First-principles data

| formula | space group | case | theory | remark | result |
|---|---|---|---|---|---|
| cubic iridium | Fm-3m, no. 225 | pair of substitutional copper (replacing iridium) and interstitial carbon atoms, 108 atoms in the defect-free supercell | RPBE on rescaled r2SCAN geometries | not checked against measurements | maximum binding energy among the configurations examined (attraction positive) 0.342 eV |
| clean Cu(111) surface | - | reaction Ru(tmm)(CO)3 → Ru(tmm)(CO)2* + CO* (Ru(tmm)(CO)3 = tricarbonyl(trimethylenemethane)ruthenium) at a full inhibitor layer of ethanethiol (bound by EtSH → C2H5S* + ½ H2; 6.1 per nm²), less one molecule per cell,, surface cell area 1.48 nm² | optB88-vdW//r2SCAN+rVV10 | not checked against measurements; a surface atom is drawn up, over an unknown barrier; from a constrained structure, not a true saddle | energy of the transition state with respect to the separated reactants 0.67 eV; surface reaction barrier starting from the adsorbed state 1.37 eV; shift of the transition-state energy by the inhibitor, inhibited less uninhibited surface, each at its best site 0.71 eV |
| shorted capacitor of wurtzite Al0.67Sc0.33N (0001) on Ti-ended TiN(111) and under Ru(0001) | - | 8 cation planes thick, ordered alloy with zigzag chains of the rarer cation, rock-salt TiN and hcp Ru strained to fit the film, abrupt single-domain model, at the top electrode | PBEsol on r2SCAN+rVV10 geometries | the same calculation in r2SCAN+rVV10 missed its lab check; the bottom electrode is strained by up to 5.6%; includes any change in the interface's bonding | change in electron Schottky barrier height on polarization reversal (P away from minus toward the electrode) -0.05 eV |
| cubic elemental silicon | Fd-3m, no. 227 | Se substituting for Si at the (111) coherent twin boundary, net charge 0, measured from its energy on the bulk site | HSE06 on r2SCAN geometries (VASP) | not checked against measurements | E_site at d = 1.2 Å from the fault center (hexagonal layer) 0.027 eV; site energy at 2.0 Å from the fault center (cubic stacking) -0.146 eV |
| Pca2₁ Hf0.5Zr0.5O2 with 6.25% Gd on cation sites, compensated by vacancies on 1.56% of O sites | - | coherent with the (111) plane of the polar phase at -1% biaxial strain, in its own most stable orientation, one SQS supercell (Hf15Zr15Gd2O63) | r2SCAN+rVV10 | - | average Bader charge of Gd 2.19 e; average Bader charge of Hf 2.73 e; average Bader charge of Zr 2.68 e; average Bader charge of O -1.36 e |
| pair of neutral Mn and Co atoms in vacuum | - | interaction energy as a fraction of the bare internuclear repulsion, lowest state identified | scalar-relativistic r2SCAN | not checked against measurements | V(r)/[Z₁Z₂e²/(4πε₀r)] at a separation of 0.6 Å 0.0348; V(r)/[Z₁Z₂e²/(4πε₀r)] at a separation of 0.7 Å 0.0220 |
| 3C-SiC | F-43m | K on C's site | r2SCAN with HSE06 band edges | an unsure finite-size correction; such peaks were too low in GaN | peak photon energy emitted if hole capture by the +2 charge state is radiative 1.08 eV |
| WF6 adsorbed on amorphous Si2N2O with 1.7 NH2, 3.4 OH and 3.4 NH per nm² | - | coverage 0.85 per nm², intact | r2SCAN+rVV10 | not checked against measurements; one small patch, and a learned potential made the glass; the surface is metastable, as it has a lower form; a bond of the surface opens | adsorption energy (negative if bound) -1.31 eV |
| wurtzite aluminium nitride | P6_3mc, no. 186 | missing Al atom, spin-polarized, total moment 1 μB at charge state -2 and 0 μB at charge state -3, not the lowest-energy structure but a metastable one at charge state -2 | HISS | such values missed their lab check | Franck–Condon relaxation energy in charge state -2 after a vertical transition from charge state -3 0.89 eV; S (q = -2, from the q = -3 geometry) 14; ħΩ (charge -2, -2/-3 configuration coordinate) 57 meV; Franck–Condon relaxation energy in charge state -3 after a vertical transition from charge state -2 0.93 eV; S (q = -3, from the q = -2 geometry) 14; ħΩ (charge -3, -2/-3 configuration coordinate) 61 meV |
| amorphous Al2O3 with 7.2 OH per nm² | - | reaction O-H* + Ru(EtCp)2 → O-Ru(EtCp)* + EtCpH (Ru(EtCp)2 = bis(ethylcyclopentadienyl)ruthenium) at a full inhibitor layer of bis(dimethylamino)dimethylsilane (bound by SiMe2(NMe2)2 + H* → SiC4H12N* + C2H7N; 1.8 per nm²), less one molecule per cell,, 1.11 nm² cell, gas at 10 Pa | transition-state theory on HSE06-D3(BJ)//r2SCAN+rVV10 | not checked against measurements; an unconfirmed saddle; one patch of a glass that a learned potential made; the slab has a lower form; with estimated vibrations | Arrhenius activation energy of the reaction from the adsorbed state at 250 °C 2.15 eV; log10 of the forward rate constant from the adsorbed state (s⁻¹) at 250 °C -8.7; log10 of the rate constant of the reverse reaction in s⁻¹ at 250 °C 11.1; log10 of the reaction probability at 250 °C -15.7 |
| HfBr4 | C2/c | - | rev-vdW-DF2 | not checked against measurements; has imaginary modes | formation energy per atom (from solid Hf and Br₂ gas) -1.65 eV atom⁻¹ |
| CaF2 | Fm-3m | Cl on F's site | r2SCAN with HSE06 band edges | the carriers may be the host's own; a charge may not be stable; the host's gap may be too narrow | transition level ε(2+/+) measured from the VBM 1.53 eV; transition level ε(2+/+) measured down from the CBM 7.91 eV; transition level ε(+/0) measured from the VBM 1.67 eV; donor ionization energy (+/0) 7.78 eV |